compound; space group; system; theory; remark; result
YAuCuSi2; I-4m2; -; PET-OMAD-S (machine-learned potential); without LO-TO splitting; top zone-centre optical mode 480 cm^-1
orthorhombic PbCaBa; Pnma, no. 62; In atom occupying a Pb lattice site, 1 in every 8 substituted; PET-OMat-S (machine-learned potential); -; substitution energy 0.83 eV